Calculated properties

Sr2BiCmO6 [P21/c] by r2SCAN => formation energy per atom -2.56 eV atom⁻¹
InAgScCa [F4̄3m] by r2SCAN => formation energy per atom -0.38 eV atom⁻¹
PdAm(IO3)4 [P1] by r2SCAN => formation energy per atom -0.69 eV atom⁻¹
SnInP₁₄ [Pnma] by r2SCAN => formation energy per atom -0.02 eV atom⁻¹
Zn₄PtNi₃ [Pmmm] by r2SCAN => formation energy per atom -0.34 eV atom⁻¹
SrLa7Mn8O24 [Pm-3m] by r2SCAN+U => formation energy per atom -2.94 eV atom⁻¹
Sn₃Au₈La₃ [Immm] by r2SCAN => formation energy per atom -0.65 eV atom⁻¹
Sn₁₂Au₄Ba [Im3̄] by r2SCAN => formation energy per atom -0.23 eV atom⁻¹
C₁₂H₁₄N₂O₂S₄ [P2₁/c] by r2SCAN+rVV10 => formation energy per atom -0.16 eV atom⁻¹
WVP₄ [Cm] by r2SCAN => formation energy per atom -0.53 eV atom⁻¹
BaCdI4 [I41/amd] by r2SCAN+rVV10 => formation energy per atom -1.32 eV atom⁻¹
PuZnKCl₆ [P3̄1c] by r2SCAN+rVV10 => formation energy per atom -2.06 eV atom⁻¹
Ga₄BaSe₇ [Pmn2₁] by r2SCAN+rVV10 => formation energy per atom -1.03 eV atom⁻¹
ULi₄S₅ [I4/m] by r2SCAN => formation energy per atom -1.48 eV atom⁻¹
Cd₂Ge₇O₁₆ [P4̄b2] by r2SCAN => formation energy per atom -1.74 eV atom⁻¹
GaBiO₃ [Pnma] by r2SCAN => formation energy per atom -1.63 eV atom⁻¹
Cr₂PbBaO₈ [C2/m] by r2SCAN => formation energy per atom -2.12 eV atom⁻¹
Zr₂Br₃Cl [Pmn2₁] by r2SCAN+rVV10 => formation energy per atom -1.62 eV atom⁻¹
moganite-type AlPO₄ by r2SCAN => formation energy per atom -2.86 eV atom⁻¹ [experiment: AlPO4 (phase not stated): formation enthalpy = -1733.8 kJ/mol (single crystal, 298 K)]
Ti₄C₂AsP [P6̄m2] by r2SCAN => formation energy per atom -1.07 eV atom⁻¹
Au₅Y [Cm] by r2SCAN => formation energy per atom -0.47 eV atom⁻¹
CmFe₂AsN [Cmcm] by r2SCAN => formation energy per atom -0.72 eV atom⁻¹
C9H6BrNO2 [P21/c] by r2SCAN+rVV10 => formation energy per atom -0.23 eV atom⁻¹
PtNi₇Fe₄ [P1̄] by r2SCAN => formation energy per atom -0.09 eV atom⁻¹